ordered NiNbSi1.5Ge0.5 (space group P4mm, No. 99), on the lattice of Ni2Mo2Si3Ge by HSE06 -> DOS near EF (about ±0.2 eV) 0.466 states/eV per atom
ScAu4Sn (space group F-43m, No. 216), on the lattice of ScCu4Sn by WC -> DOS near EF (about ±0.2 eV) 0.578 states/eV per atom
CaCoNiSi2 (space group P42/mmc) by LDA -> DOS near EF (about ±0.2 eV) 0.717 states/eV per atom
3R-NbS2 (space group R3m) by r²SCAN+rVV10 (remark: doubtful: the average over energy may be far from the value at the Fermi level itself, and can even change the other way) -> DOS near EF (about ±0.2 eV) 0.917 states/eV per atom
Sc2MnCuSi4 (space group Amm2, No. 38), +2.4% biaxial strain in the (001) plane by r2SCAN -> DOS near EF (about ±0.2 eV) 0.434 states/eV per atom, ΔE vs. the undeformed cell 16.40 meV/atom, ⟨σ∥⟩ (tension positive) 7.426 GPa
Nb3Cr (space group C2/m, No. 12) by HSE06 -> DOS near EF (about ±0.2 eV) 0.662 states/eV per atom, average Fermi velocity 5.214 10⁵ m/s
Ti3NbRu3Co (space group Amm2, No. 38) by r2SCAN -> DOS near EF (about ±0.2 eV) 0.423 states/eV per atom, spin polarization ratio near the Fermi energy 32.08 %, highest spin magnetic moment among all atomic sites 1.615 μ_B
EuPtGe3 (space group I4mm, No. 107), +1.5% shear strain between [100] and [001] by r2SCAN -> DOS near EF (about ±0.2 eV) 0.559 states/eV per atom, spin polarization ratio near the Fermi energy 45.54 %, highest spin magnetic moment among all atomic sites 6.470 μ_B
CaAu4In2Sn (space group R-3m, No. 166) by SOGGA -> DOS near EF (about ±0.2 eV) 0.362 states/eV per atom
RhCu2Al4 (space group C2/m) by PBEsol -> DOS near EF (about ±0.2 eV) 0.350 states/eV per atom
HfMoSi3C5 (space group P3m1, No. 156) by SCAN+rVV10 (remark: doubtful: the average over energy may be far from the value at the Fermi level itself, and can even change the other way) -> DOS near EF (about ±0.2 eV) 0.365 states/eV per atom
TiMn2B4 (space group Immm, No. 71) by PBEsol -> DOS near EF (about ±0.2 eV) 0.444 states/eV per atom, spin polarization ratio near the Fermi energy 27.04 %, highest spin magnetic moment among all atomic sites 1.863 μ_B
Y4PdAl3 (space group Pmm2, No. 25) by PBEsol -> DOS near EF (about ±0.2 eV) 0.880 states/eV per atom
CrAg5P (space group P4/mmm, No. 123), on the lattice of CrPd5P by r2SCAN -> DOS near EF (about ±0.2 eV) 0.373 states/eV per atom, spin polarization ratio near the Fermi energy 16.97 %, highest spin magnetic moment among all atomic sites 3.634 μ_B
Fe5PtPd3Ni (space group P4mm) by SOGGA -> DOS near EF (about ±0.2 eV) 0.698 states/eV per atom, spin polarization ratio near the Fermi energy -54.29 %, highest spin magnetic moment among all atomic sites 2.884 μ_B
Y2ZrO2 (space group I4/mmm, No. 139) by MS1 -> DOS near EF (about ±0.2 eV) 0.873 states/eV per atom